r2SCAN gives Gd2Ni2O5 (space group No. 11) an enthalpy of formation of -2.5 eV/atom.

r2SCAN+D4 gives the (011) surface of ZrAsSe (space group Immm) a specific surface energy of 0.6 J/m^2.

HSE06 gives MgZnTe2 (space group P-4m2) a computed direct gap E_g^dir of 2.47 eV, a mass per unit volume of 4.57 g cm⁻³ and a formation energy ΔE_cp relative to the most competing phases of 16 meV atom⁻¹.

r2SCAN predicts that Mg2Al4Se7S (space group R3m) has a net magnetic moment μ of 0.0 μ_B/atom.

r2SCAN gives Sr2YSbO6 (space group No. 14) a computed E_gap of 4.8 eV.

r2SCAN+rVV10 predicts that MnPt2AsF3 (space group Imma) has a mass per unit volume of 8.95 g cm⁻³, a formation energy ΔE_cp relative to the most competing phases of 96 meV atom⁻¹, a cohesive energy of 4.74 eV/atom and a density of states at the Fermi level of 0.35 per eV per atom.

PBEsol+DMFT at 600 K, paramagnetic gives Li2MgFeO4 (space group No. 31) a max. local √⟨m_z²⟩ (DMFT) of 3.92 Bohr magnetons, a maximum single-axis long-lived local moment of the paramagnetic phase from DMFT of 3.79 Bohr magnetons and a DMFT band gap in the paramagnetic phase of 0.3 eV.

r2SCAN predicts that HgGeSb2 (space group No. 122) has a relative total energy ΔE in the α-NaFeO2 structure of 106 meV atom⁻¹.